DFT results

CuLiO2 [#12], (100) surface, t_film = 12.5 Å | WC | E_vac − E_CBM: 5.83 eV
rock-salt VC [Fm-3m], Sc substituting for V, 1 in 16 | SCAN (remark: doubtful: it includes the strain energy of another functional's geometry) | substitutional energy: 0.10 eV
Ga2InAsSb2 [#156], Se_{Sb} defect (next to 1 Ga and 3 In), 1 of 8 replaced | r2SCAN | substitutional energy: -0.62 eV
graphite (C) [#194], neutral V_{C} defect (site 2 of 2), calculated in a cell of 48 atoms | r2SCAN+rVV10 (remark: doubtful) | net μ_spin per cell: 2 μ_B
Ni3PdSi4 [#6], neutral Si_{Ni} defect (site 3 of 3), supercell size: 32 atoms, reference: pure elements | PBEsol | ΔE_f: 2.58 eV
CsO2 [#139], neutral V_{Cs} defect, (001)-oriented, in-plane biaxial strain of -2%, supercell size 24 atoms | PBEsol | DOS within ~0.4 eV of E_F: 1.523 states/eV per atom
NiPtSi2 [#31], Co_{Ni} defect, 1 of 8 replaced | r2SCAN (remark: doubtful: it includes the strain energy of another functional's geometry) | substitutional energy: -0.06 eV
CuCo [#10] | PBEsol | V/N: 10.9 A^3/atom
rammelsbergite (NiAs2) [#58], (001) surface, t_film = 8.9 Å | WC (remark: doubtful: it includes the strain energy of another functional's geometry) | specific surface energy: 1.23 J/m²
TiZrHf2O8 [#111] | PBE | density ρ: 7.890 g/cm³ | mean distance to the closest neighbouring atom: 2.005 Å | a: 5.079 Å | lattice parameter c: 5.092 Å | average distance from Zr to its 8 nearest neighbors: 2.227 Å | average distance from Hf to its 8 nearest neighbors: 2.214 Å
W3TiC2N2 [#156], B_{C} defect (next to 6 W), 1 of 8 replaced | PBEsol | a: 2.888 Å | lattice parameter c: 11.24 Å | doped-site bond distance d_avg, averaged over the 6 nearest neighbours: 2.194 Å | volume change per atom: 0.402 %
Al4SiO8 [C2/m], (001) surface, 14.8 Å film | SevenNet-0 (machine-learned potential) | specific surface energy: 1.57 J/m²
In2AlNAs2 [Imm2], neutral Al vacancy, 30-atom cell, from the pure elements | r2SCAN | ΔE_f: 2.87 eV
ZrO2 [P42/nmc], Nb substituting for Zr, 1 in 8 | PBE | substitutional energy: 3.28 eV
GaScSb2 [#166], Zn_{Ga} defect, doped with 14.3% zinc | PBEsol | a: 3.867 Å | lattice parameter c: 22.09 Å | doped-site bond distance d_avg, averaged over the 6 nearest neighbours: 2.804 Å | volume change per atom: -0.447 %
AlCuLi2As2 [#160], (11-20) surface, t_film = 6.2 Å | PBEsol | mean distance to the closest neighbouring atom: 2.447 Å | distance between the top and bottom atomic planes of the slab: 4.700 Å | minimum nearest-neighbour distance: 2.357 Å
GaSe, neutral Se vacancy in a sheet, 36-atom cell | HSE06 (remark: doubtful) | IP: 5.80 eV
AuLaBaSi3 [#38], Bi_{Si} defect (site 1 of 6), 1 of 12 replaced | PBE | DOS within ~0.4 eV of E_F: 0.487 states/eV per atom
ordered AlP0.2As0.8 [#160], neutral V_{P} defect, calculated in a cell of 40 atoms | r2SCAN (remark: doubtful: the moment doesn't fit the electron count, so bands are partly filled on this k-mesh) | net μ_spin per cell: 0.779 μ_B | maximum local spin moment: 0.054 μ_B
GaIn3Se3S [#6] | PBE+D3(BJ) | orientationally averaged effective hole mass (harmonic average): 0.163 m₀ | Hill-averaged shear modulus G_H: 16.47 GPa | polycrystalline Young's modulus (Hill): 41.40 GPa | VRH Poisson's ratio: 0.257
SnNi4Zr [#216], Sb_{Sn} defect, 1 of 4 replaced | PBEsol | DOS within ~0.4 eV of E_F: 0.858 states/eV per atom | DOS spin polarization near E_F: -4.00 % | net μ_spin per cell: 1.623 μ_B | maximum local spin moment: 0.113 μ_B
Zr2CSe [R-3m], neutral C vacancy, 28-atom cell | PBEsol | DOS within ~0.4 eV of E_F: 0.462 states/eV per atom
ordered MgSe0.4Te0.6 [#12] | PBE0@PBE | calculated minimum direct band gap: 2.253 eV
Au [Im-3m], (110) surface, 4.6 Å film | EAM (force field) | specific surface energy: 0.92 J/m² [experiment: Au (fcc, Fm-3m): mean surface energy 1.4 J/m²]